Computed values

* Te₂Se (C2, #5): optB86b-vdW V/N 30.1 Å^3/atom
* TaAu2 (I4/mmm): r²SCAN V/N 17.4 Å^3/atom
* PClF2 (P21/m): r2SCAN+rVV10 V/N 19.8 Å^3/atom
* K₂GeO₂ (P2₁2₁2₁, #19): r2SCAN+rVV10 V/N 18.9 Å^3/atom
* Hf₂Mo₃Ge (P6₃/mmc, #194): r²SCAN V/N 17.5 Å^3/atom
* BaMgPt₂ (I4/mcm, #140): r²SCAN V/N 23.0 Å^3/atom
* GaSiS (R-3m, #166): r2SCAN+rVV10 V/N 21.2 Å^3/atom
* HgCdAsBr (Pmma, #51): r2SCAN+rVV10 V/N 30.4 Å^3/atom